First-principles data

formula	symmetry	system	functional	remark	result
zircon-type ZrSiO<sub>4</sub>	-	N at the O position, +2 charge state, S = 1/2, symmetry close to C1	HSE06	a lower, rearranged state exists	net unpaired spin on all nitrogen atoms combined 0.80 electrons; net unpaired spin on all oxygen atoms combined 0.19 electrons; net unpaired spin on all silicon atoms combined 0.01 electrons; net unpaired spin on all zirconium atoms combined 0.00 electrons
monoclinic ZrO2	P21/c	N on O's site next to N on O's site, charge +1, spin 1/2, on the O site with 3 Zr at a mean 2.09 Å and the O site with 3 Zr at a mean 2.09 Å, about C1 symmetry	HSE06	-	net unpaired spin on all nitrogen atoms combined 0.83 electrons; net unpaired spin on all oxygen atoms combined 0.08 electrons; net unpaired spin on all zirconium atoms combined 0.09 electrons